DFT results

monoclinic C₃H₉ClSi (space group P2₁/m), (100) biaxial strain, ε = +1% | rVV10 | E_strained − E_unstrained: 0.126 meV atom⁻¹ | direction-averaged in-plane stress σ_ip (positive for tension): 0.183 GPa
rhombohedral TiHfCd₂O₆ (space group R3), +1.5% strain applied along the [0001] axis | PBEsol | E_strained − E_unstrained: 1.130 meV atom⁻¹ | σ (uniaxial, tension positive): 2.182 GPa
LaAlF6 (space group Fm-3m), +2% uniaxial strain along [110], other dimensions held | rSCAN | E_strained − E_unstrained: 2.166 meV atom⁻¹ | σ (uniaxial, tension positive): 2.586 GPa
CuBS2 (space group I-42d), -1.6% biaxial strain in the (100) plane | r2SCAN | E_strained − E_unstrained: 4.463 meV atom⁻¹ | direction-averaged in-plane stress σ_ip (positive for tension): -3.134 GPa
tetragonal CrMo₈ (space group I4/mmm), (001) biaxial strain, ε = +2% | PET-OMAD-S (machine-learned potential) | E_strained − E_unstrained: 16.25 meV atom⁻¹ | direction-averaged in-plane stress σ_ip (positive for tension): 8.588 GPa
rhombohedral AlInS₃ (space group R3c), (0001) biaxial strain, ε = +1% | MACE-MPA-0 (machine-learned potential) | E_strained − E_unstrained: 2.049 meV atom⁻¹ | direction-averaged in-plane stress σ_ip (positive for tension): 1.632 GPa
rhombohedral In₄Rh₂IrBa (space group R3̄m), (112̄0) in-plane biaxial strain of +4.5%, no out-of-plane cell relaxation | PET-OMAD-S (machine-learned potential) | E_strained − E_unstrained: 36.98 meV atom⁻¹ | direction-averaged in-plane stress σ_ip (positive for tension): 5.277 GPa
cubic Mn₃Ge (space group Pm3̄m), -1.5% strain applied along the [001] axis | PET-OMat-S (machine-learned potential) | E_strained − E_unstrained: 0.666 meV atom⁻¹ | σ (uniaxial, tension positive): -1.145 GPa
Cu3Au-type InNi₃, [110]–[001] shear strain: +3.6% | PET-OMat-S (machine-learned potential) | E_strained − E_unstrained: 4.849 meV atom⁻¹ | shear stress τ: 3.276 GPa
Ti4AlN3 (space group P63/mmc), +1.2% biaxial strain in the (0001) plane | GFN1-xTB (tight binding) | E_strained − E_unstrained: 3.375 meV atom⁻¹ | direction-averaged in-plane stress σ_ip (positive for tension): 4.183 GPa
wurtzite-stannite CdCu₂GeS₄, -1.6% strain applied along the [001] axis | PET-OMAD-S (machine-learned potential) | E_strained − E_unstrained: 1.794 meV atom⁻¹ | σ (uniaxial, tension positive): -1.846 GPa
4H-Ge (space group P6₃/mmc), +1% strain applied along the [0001] axis | r2SCAN | E_strained − E_unstrained: 0.989 meV atom⁻¹ | σ (uniaxial, tension positive): 1.581 GPa